DFT results

With r²SCAN, we obtain for a random solid solution of PdSi0.5Sn0.5 in Pnma, No. 62 a volume of 17.2 Å^3/atom.
With r²SCAN, we obtain for a random solid solution of Ca0.375Sr0.625SiO3 in P-1, No. 2 a volume of 13.6 Å^3/atom.
Calculations on monoclinic bismuth manganite in C2/c, No. 15 with r²SCAN yield a volume of 12.2 Å^3/atom.
With r2SCAN+rVV10, we obtain for In2Sn2S5 in C2/m a volume of 25.1 Å^3/atom.